| Compound | Space group | System | expt. | Functional | Result |
|---|---|---|---|---|---|
| rhombohedral Ti3Ni7B2 | R-3m, rhombohedral | - | - | DFT (r2SCAN) | density 7.16 g/cm³; energy above competing phases 203 meV/atom; cohesive energy 5.31 eV/atom; states at Fermi level 0.73 per eV per atom |
| cubic Rb2NiF6 (rubidium hexafluoronickelate(IV)) | Fm-3m, cubic | - | - | r2SCAN+rVV10 | density 4.00 g/cm³; energy above competing phases -113 meV/atom; cohesive energy 3.85 eV/atom |
| tetragonal NiCo2FeSe4 | I-42m, tetragonal | - | - | DFT (r2SCAN) | density 5.59 g/cm³; cohesive energy 3.91 eV/atom; states at Fermi level 0.374 per eV per atom |
| Cd4Ni3Co2Se9 | C2 | - | - | DFT (r2SCAN) | density 5.60 g/cm³; energy above competing phases 76 meV/atom; cohesive energy 3.25 eV/atom |
| monoclinic HgWO4 (mercury tungstate) | C2/c, monoclinic | - | density 9.212 g/cm³ (monoclinic) | r2SCAN+rVV10 | density 9.31 g/cm³; energy above competing phases -35 meV/atom; cohesive energy 5.16 eV/atom |
| hexagonal Cr3Ir | P63/mmc, hexagonal | treated as non-magnetic | - | DFT (r2SCAN) | density 11.83 g/cm³; cohesive energy 4.09 eV/atom; states at Fermi level 1.64 per eV per atom |
| MgFe6Ge6 | P6/mmm | - | density 7.3 g/cm³ | DFT (PBE) | density 7.48 g/cm³; energy above competing phases -8 meV/atom; cohesive energy 4.26 eV/atom; states at Fermi level 0.70 per eV per atom |
| tetragonal ordered K0.5Na0.5TlTe2 | I422, tetragonal | - | - | DFT (r2SCAN) | density 5.98 g/cm³; energy above competing phases 42 meV/atom; cohesive energy 2.48 eV/atom |